CaBiSbO4 (space group Cm) was studied in mBEEF, where its calculated bandgap energy equals 2.54 eV.

Within DFT (PBEsol), CsKZnSn (space group Ama2) is found to have a reciprocal of the direction-averaged inverse hole effective mass of 1.538 m0, a Voigt–Reuss–Hill shear modulus of 5.49 GPa, a VRH-averaged elastic modulus E of 14.54 GPa, a VRH Poisson's ratio of 0.324 and a polycrystalline longitudinal elastic wave velocity v_l of 2.339 km/s.

rhombohedral ScGeBiTe4 (space group R3m) was studied in r²SCAN+rVV10, where its reciprocal of the direction-averaged inverse hole effective mass equals 0.200 m0.

Within DFT (PBEsol), CsCl-type CoSc is found to have a largest local magnetic moment (spin contribution) of 0.153 μ_B.

Within DFT (PBEsol), chromium at the aluminum position in tetragonal NiAl2O4 (nickel(II) aluminate) (space group I4_1/amd) (1 in 8) (remark: doubtful: the smearing may have much effect on the result) is found to have a total magnetization of the cell of 10.91 μ_B.

tetragonal Ru2CsAs2 (space group I4/mmm) was studied in DFT (PBEsol), where its K_0 equals 43 GPa.

A neutral Si vacancy (site 2 of 4) in Sn3Si2 (space group Cm) (30-atom cell, Si-rich) was studied in r²SCAN+SOC (remark: doubtful: it includes the strain energy of another functional's geometry), where its ΔE_f equals 1.78 eV.

Z-phase CrNbN(101) surface (11.1 Å film) was studied in DFT (PBEsol), where its surface energy γ equals 3.63 J/m².

Within DFT (PBEsol), rhombohedral AgAsO3(10-11) surface (space group R-3) (12.4 Å film) is found to have a mean nearest-neighbour (NN) spacing of 1.888 angstrom, a film thickness measured between the outermost atomic centers of 12.16 angstrom and a smallest interatomic separation of 1.676 angstrom.

Within HSE06 hybrid DFT, tetragonal Pd8Rh(110) surface (space group I4/mmm) (17.4 Å film) is found to have a calculated bandgap energy of 0.00 eV.

tetragonal Au4Pt(101) surface (space group I4/m) (3.4 Å film) was studied in AM05 (remark: doubtful: it includes the strain energy of another functional's geometry), where its surface energy γ equals 1.68 J/m².

A neutral Ge vacancy in Nb6PtGe (space group Pm-3) (32-atom cell) was studied in r²SCAN+SOC, where its density of states within about 0.4 eV of the Fermi energy equals 1.042 states/eV per atom.